DFT results

According to r2SCAN+D4, α-VTeO4 has a shear modulus of 33 GPa and a Young's modulus of 79 GPa.
According to r2SCAN, Zn4B6O13 [I-43m] has a shear modulus of 95 GPa and a Young's modulus of 247 GPa.
At the r2SCAN level, Ba4Pt6O19 [I23] shows a shear modulus of 53 GPa and a Young's modulus of 137 GPa.
According to r2SCAN, Mg3Be12Sc2N12 [P-31m] has a shear modulus of 176 GPa and a Young's modulus of 410 GPa.